DFT results

Within MGGAC, Na replacing Fe (8-fold site) in Al2 Fe3 Si3 (P-1) (sublattice concentration 1/18) (remark: doubtful) is found to have a net spin moment of the cell of 1 μB and a largest spin moment on one atom of 1.306 μB.
Within r2SCAN+rVV10, neutral interstitial Zr in At6 V1 Zr1 (P-31m) (calculated in a cell of 24 atoms) is found to have a net spin moment of the cell of 9 μB and a largest spin moment on one atom of 2.556 μB.
Within DFT-LDA, Ir replacing Ge in rutile GeO2 (sublattice concentration 1/16) is found to have a net spin moment of the cell of 0.999 μB and a largest spin moment on one atom of 0.582 μB.
Ga replacing Zn (site 2 of 2) in Cd1 Mg1 Se3 Zn1 (P3m1) (sublattice concentration 1/6) was studied in GGA-PBEsol (remark: doubtful), where its net spin moment of the cell equals 0.108 μB and its largest spin moment on one atom equals 0.023 μB.
Within r2SCAN+rVV10, a neutral F vacancy in Li2CrO2F (P-3m1) (24-atom cell) (remark: not the ground state) is found to have a net spin moment of the cell of 13 μB and a largest spin moment on one atom of 2.603 μB.
Ga replacing C in Br1 C1 Cl1 N2 Sr2 (Cm) (doped with 25% gallium) was studied in DFT-LDA, where its net spin moment of the cell equals 1 μB and its largest spin moment on one atom equals 0.214 μB.
Within GGA-PBEsol, Mo replacing Ta in Ba2 La1 O6 Ta1 (C2/m) (sublattice concentration 1/4) is found to have a net spin moment of the cell of 1 μB and a largest spin moment on one atom of 0.515 μB.
Within r2SCAN+rVV10, Mo replacing Se (site 1 of 2) in epsilon-InSe (sublattice concentration 1/16) is found to have a net spin moment of the cell of 4 μB and a largest spin moment on one atom of 3.211 μB.